Formula, Case, Functional, Result
gaseous Al(SiHClCH3)(CH3)Cl, -, ωB97X-D3(BJ), electric dipole magnitude 0.34 D
gaseous W(OH)F5, -, ωB97X-D3(BJ), electric dipole magnitude 3.61 D
gaseous WH4Br, -, ωB97X-D3(BJ), electric dipole magnitude 0.77 D
gaseous Rh(SiCl3)(PF3)2, -, ωB97X-D3(BJ), electric dipole magnitude 0.64 D
gaseous B(CH3)(NH2)2, -, ωB97X-D3(BJ), electric dipole magnitude 0.99 D
gaseous Ta(CH3CH(CH3)O)((CH3)3CN)(N(CH3)2)2, -, ωB97X-D3(BJ), electric dipole magnitude 0.77 D
gaseous Pt(CH3N(CH3)NH)Cl(CO)2, -, ωB97X-D3(BJ), electric dipole magnitude 3.72 D
gaseous Mo((CH3)3CN)2(HCOO)Cl, -, ωB97X-D3(BJ), electric dipole magnitude 4.57 D
gaseous Ce(C13H32N3Si2)(hmds)2 (C13H32N3Si2 has SMILES CC(C)N=C([N-]C(C)C)N([Si](C)(C)C)[Si](C)(C)C), "derived from the crystal (space group P21/c, 4 formula units per primitive cell)", rev-vdW-DF2, magnitude of the molecular dipole 3.48 D; mean Ce–N bond distance 2.430 angstrom
gaseous Fe2(C2H4OSe2)(CO)6 (C2H4OSe2 has SMILES [Se-]COC[Se-]), "from the crystal with space group P21, 2 formula units per primitive cell, an ordered model of a disordered crystal", rev-vdW-DF2, magnitude of the molecular dipole 4.38 D; lowest normal-mode frequency (harmonic) 25 cm-1; mean Fe–C bond distance 1.769 angstrom; mean Fe–Se bond distance 2.384 angstrom; mean bridged iron–iron distance 2.558 angstrom
gaseous CdBr2, "from the crystal with space group P63mc, 2 formula units per primitive cell", rev-vdW-DF2, magnitude of the molecular dipole 0.00 D; lowest normal-mode frequency (harmonic) 61 cm-1
gaseous Sb(N(CH3)2)2(CH3O), -, ωB97X-D3(BJ), electric dipole magnitude 1.61 D
gaseous Ti(C10H24N2P)2(NMe2)2 (C10H24N2P has SMILES CN(C)P(=[N-])(C(C)(C)C)C(C)(C)C), "derived from the crystal (space group P21/c, 4 formula units per primitive cell)", rev-vdW-DF2, magnitude of the molecular dipole 3.15 D; mean Ti–N bond distance 1.908 angstrom
gaseous Nb(N(CH3)2)4I, -, ωB97X-D3(BJ), electric dipole magnitude 5.27 D
gaseous Re(SiHCl2)Cl4, -, ωB97X-D3(BJ), electric dipole magnitude 2.49 D
gaseous CH3Si(CH3)2SiCl2CH3, -, ωB97X-D3(BJ), electric dipole magnitude 2.84 D
gaseous Nb(N(CH3)2)(CH3O)4, -, ωB97X-D3(BJ), electric dipole magnitude 0.09 D
gaseous Hf(OSi(OSiH3)2(cyclo[C(CH3)CHCHCHCH]))(CH3O)(MeCp)(CH3), -, ωB97X-D3(BJ), electric dipole magnitude 1.96 D
gaseous CH3SiHClSi(CH3)2CH3, -, ωB97X-D3(BJ), electric dipole magnitude 2.40 D
gaseous SiCl(CH3)2(OH), -, ωB97X-D3(BJ), electric dipole magnitude 1.71 D
gaseous NiClF, -, ωB97X-D3(BJ), electric dipole magnitude 0.58 D
gaseous W(vtms)(CO)4, name: tetracarbonyl(vinyltrimethylsilane)tungsten, ωB97M-V without VV10//ωB97X-D3(BJ), permanent dipole moment (PDM) 4.86 D